Formula	System	Functional	Remark	Result
isolated neutral Ta–Hg atom pair	lowest electronic state found, relative to the separated-atom limit	scalar-relativistic PBE0	not checked against measurements	two-body interaction energy at 1 Å separation 320.3 eV; two-body interaction energy at 1.1 Å separation 201.6 eV
isolated neutral La–Re atom pair	lowest electronic state found, relative to the separated-atom limit	scalar-relativistic LDA	not checked against measurements; lacks spin-orbit coupling, which matters here	two-body interaction energy at 1.8 Å separation -1.048 eV; two-body interaction energy at 2 Å separation -4.769 eV; two-body interaction energy at 2.2 Å separation -5.716 eV